Computed values

TiPtAuCu (I-4m2) | AM05 | ΔHf: -0.50 eV atom⁻¹